Simulation summary

Calculations on NiCu3Ga4Al4 (space group P-43m) with r²SCAN yield an a* minus b* in the CIE L*a*b* colour space of 40.